formula; symmetry; theory; theoretical onset above band gap [eV]; onset of direct absorption at 10 per μm [eV]; direct absorption at 589 nm [per μm]; efficiency of an ideal solar cell 0.5 μm thick by direct absorption [%]
thallium copper cadmium bromide Tl2CuCdBr6; I4/m; r2SCAN+rVV10 shifted to the HSE06 gap; 0.05; 1.85; 11; 26.4
lanthanum tantalum nitride LaTaN3; C2/m; r2SCAN shifted to the HSE06 gap; 0.22; 3.01; 3.1; 18.7
silicon diarsenide (SiAs2); Pnma; r2SCAN+rVV10 shifted to the HSE06 gap; 0.15; 2.68; 7.3; 27.2
LuAlCO; P63mc; r2SCAN shifted to the HSE06 gap; 1.10; 3.73; 0.00; 1.0
Na3Sr3TcO8; R-3m; r2SCAN shifted to the HSE06 gap; 0.02; 2.00; 17; 23.7
rubidium potassium uranium sulfide Rb2KUS4; P2/m; r2SCAN+rVV10 shifted to the HSE06 gap; 0.51; 3.34; 0.00; 6.3
rubidium americium iodide RbAmI6; P-1; r2SCAN+rVV10 shifted to the HSE06 gap; 0.13; 1.33; 3.7; 28.4
strontium vanadium oxide SrV4O10; P-1; r2SCAN+U shifted to the HSE06 gap; 0.02; 2.56; 0.00; 11.8
thallium chromium vanadium sulfide TlCr3V2S8; Cm; r2SCAN shifted to the HSE06 gap; 0.13; 2.09; 11; 24.6
TlAg2ReBr8; P2/m; r2SCAN+rVV10 shifted to the HSE06 gap; 0.01; 0.65; 15; 18.2
RbNaAsH; P3m1; r2SCAN+rVV10 shifted to the HSE06 gap; 0.31; 2.83; 5.0; 20.8
Rb2TeS2; Cmc21; r2SCAN+rVV10 shifted to the HSE06 gap; 0.08; 2.54; 2.1; 21.0